Q: What does DFT (PBE) give for ZrAs2 [Pnma]?
A: The total magnetic moment per atom is 0.0 μ_B/atom.